First-principles data

Q: What does PET-OMAD-S (machine-learned potential) give for substitutional Sb on the As site in tetragonal As1 In2 P1 (P4̄m2) (substitution level 1/8)?
A: The substitution energy is 0.45 eV.

Q: What does rev-vdW-DF2 give for substitutional Sc on the Mo site (next to 6 S) in hexagonal Mo1 S1 Se1 (P6̄m2) (substitution level 1/8)?
A: The substitution energy is 0.04 eV.

Q: What does BLYP give for Zn substituting for B in AlBN2 (Pmc21) (1 in 16) (remark: doubtful: it includes the strain energy of another functional's geometry)?
A: The substitution energy is 3.44 eV.

Q: What does GGA-PBE give for substitutional Ti on the La site (site 2 of 2) in cubic lanthanum oxide (substitution level 1/16)?
A: The substitution energy is 2.84 eV.

Task: estimate the GGA-PBEsol result for Ga substituting for Si (next to 4 Si) in SnSi7 (P-43m) (1 in 28) (remark: doubtful).
Answer: substitution energy 0.28 eV

Q: What does r²SCAN give for substitutional Ti on the vanadium site in tetragonal Na₃VO₄ (sodium orthovanadate) (I4̄2m) (substitution level 1/4)?
A: The substitution energy is 1.73 eV.

Q: What does GGA-PBEsol give for As substituting for P in MoP (P3m1) (1 in 18)?
A: The substitution energy is 1.05 eV.

Task: estimate the PET-OMat-S (machine-learned potential) result for substitutional Ge on the Ga site in 3C-gallium phosphide (substitution level 1/16).
Answer: substitution energy 1.02 eV

Q: What does SevenNet-l3i5+D3(BJ) (machine-learned potential) give for substitutional Sb on the Te site (next to 3 Mo) in trigonal Mo1 S2 Te2 W1 (P3m1) (substitution level 1/8)?
A: The substitution energy is 0.26 eV.

Q: What does GGA-PBE give for Bi substituting for As (next to 1 Al and 3 Ga) in Ga2AlAs3 (Imm2) (under +0.75% of biaxial strain in the (001) plane, 1 in 15) (remark: doubtful: it includes the strain energy of another functional's geometry)?
A: The substitution energy is 1.29 eV.

Task: estimate the r²SCAN result for substitutional In on the Sn site (4-fold site) in monoclinic C5 Ge1 Si4 Sn2 (Pm) (substitution level 1/4).
Answer: substitution energy -0.39 eV

Task: estimate the PBE+D3(BJ) result for substitutional Hf on the Sn site in 2H-tin disulfide (substitution level 1/9).
Answer: substitution energy -2.88 eV

Q: What does GGA-PBEsol give for Cl substituting for O (site 3 of 8) in SnSiO4 (P21) (1 in 16)?
A: The substitution energy is 3.81 eV.

Task: estimate the GGA-PBE result for substitutional B on the Ga site (site 1 of 2) in rhombohedral Al2 Ga1 N3 (R3) (substitution level 1/8).
Answer: substitution energy 0.19 eV

Q: What does PET-OMat-S (machine-learned potential) give for Te substituting for Br in Cs3Rb3Cl3IBr2 (Cmm2) (1 in 6)?
A: The substitution energy is 2.79 eV.

Task: estimate the SevenNet-l3i5 (machine-learned potential) result for substitutional Ta on the Mo site in tetragonal Mo2 W3 (I4/mmm) (substitution level 1/10).
Answer: substitution energy -0.34 eV

Task: estimate the PET-OMAD-S (machine-learned potential) result for substitutional Ga on the Sn site in tetragonal Cd2 S2 Se1 Sn1 (I4mm) (substitution level 1/5).
Answer: substitution energy 0.00 eV

Q: What does SevenNet-0 (machine-learned potential) give for substitutional Ta on the W site in D019 WIr₃ (substitution level 1/6)?
A: The substitution energy is -1.10 eV.

Task: estimate the LDA result for substitutional Pb on the Al site in hexagonal Al1 C2 Nb4 Ti1 (P6̄m2) (substitution level 1/4) (remark: doubtful: it includes the strain energy of another functional's geometry).
Answer: substitution energy 1.02 eV

Task: estimate the PET-MAD-S 1.6+D3(BJ) (machine-learned potential) result for substitutional Ge on the As site (next to 6 Te) in monoclinic As₂Te₃ (arsenic telluride) (C2/m) (substitution level 1/12).
Answer: substitution energy -0.12 eV

Q: What does r²SCAN give for substitutional C on the N site (site 3 of 6) in trigonal Al1 Ga1 N2 (P3m1) (substitution level 1/24)?
A: The substitution energy is 5.00 eV.

Q: What does r²SCAN give for substitutional W on the Cr site in trigonal Cr1 N3 Ti2 (P3̄m1) (substitution level 1/4) (remark: doubtful: it includes the strain energy of another functional's geometry)?
A: The substitution energy is 1.74 eV.

Q: What does LAK give for substitutional Ga on the Si site (site 4 of 5) in trigonal Si5 Sn3 (P3m1) (substitution level 1/20) (remark: doubtful: it includes the strain energy of another functional's geometry)?
A: The substitution energy is -0.29 eV.

Task: estimate the PET-MAD-S 1.6 (machine-learned potential) result for substitutional Se on the N site (site 1 of 3) in triclinic C1 N5 Ti6 (P1̄) (substitution level 1/10).
Answer: substitution energy 4.78 eV

Q: What does LDA give for substitutional Se on the Br site (site 2 of 2) in trigonal Br1 Cl2 Li3 (P3m1) (substitution level 1/8) (remark: doubtful: it includes the strain energy of another functional's geometry)?
A: The substitution energy is 3.27 eV.

Q: What does revPBE give for substitutional Zr on the Ti site (site 2 of 2) in triclinic Nb1 O8 Ti2 V1 (P1) (substitution level 1/6) (remark: doubtful: it includes the strain energy of another functional's geometry)?
A: The substitution energy is -1.06 eV.

Task: estimate the optB88-vdW result for substitutional Al on the Pb site in rhombohedral Cd1 Pb1 S1 Te1 (R3m) (substitution level 1/7) (remark: doubtful).
Answer: substitution energy -0.29 eV

Task: estimate the MACE-MPA-0 (machine-learned potential) result for substitutional Ge on the Si site (site 1 of 2) in rhombohedral Mg1 O6 Si2 Zn1 (R3) (substitution level 1/8).
Answer: substitution energy 2.96 eV

Task: estimate the PBE+D3(BJ) result for substitutional As on the S site (site 3 of 3) in trigonal S3 Se1 Sn2 (P3m1) (substitution level 1/12).
Answer: substitution energy 1.80 eV

Task: estimate the GGA-PBE result for substitutional Te on the Se site (next to 3 Mo) in trigonal Mo1 S2 Se2 Ta1 (P3m1) (substitution level 1/8) (remark: doubtful: it includes the strain energy of another functional's geometry).
Answer: substitution energy 0.74 eV

Q: What does GGA-PBE give for substitutional Se on the Te site (site 3 of 4) in monoclinic Mo1 Te4 W1 (P2₁/m) (substitution level 1/16) (remark: doubtful: it includes the strain energy of another functional's geometry)?
A: The substitution energy is -0.71 eV.

Task: estimate the PET-MAD-S 1.6 (machine-learned potential) result for Hg substituting for Ga (site 3 of 3) in Ga3AlN3P (P3m1) (1 in 12).
Answer: substitution energy 2.89 eV